Simulation summary

When a surface C atom (bonded to 3 H, and to O of the adsorbate; 0.5 Å above the adsorbate-free surface's top heavy atom) beside reacted O2 (turned into CH3O2 (with CH3 from the slab, on Si)) on a-SiO$_2$ with CH$_3$ bonded to surface Si at 4.1 groups/nm² (adsorption density 0.69 nm⁻²) is calculated with HSE06 ΔSCF on r2SCAN+rVV10 geometries (remark: its lab check passed, but had no case like this; one small patch, and a learned potential made the glass; other products may be lower), the core-level C 1s binding energy (from the vacuum level of the adsorbate-free surface, calibrated to one measured line) is 291.86 eV. When an antipolar Pbca Hf$_{0.5}$Zr$_{0.5}$O$_2$ (211) slab in vacuum (5 cation layers) (indices defined for lattice constants 10.0, 5.2, 5.1 Å, hafnium and zirconium occupying alternate planes, double-sided adsorption with 4 H$_2$O per side in a 90 Å² cell) is calculated with r2SCAN+rVV10 (remark: not checked against measurements; sensitive to the arrangement of H), the effective coordination number in cation layer 1 (counted from the face with the higher vacuum level) is 6.5, the effective coordination number in cation layer 2 (counted from the face with the higher vacuum level) is 6.8, the effective coordination number in cation layer 3 (counted from the face with the higher vacuum level) is 6.9, the effective coordination number in cation layer 4 (counted from the face with the higher vacuum level) is 6.8 and the effective coordination number in cation layer 5 (counted from the face with the higher vacuum level) is 6.5.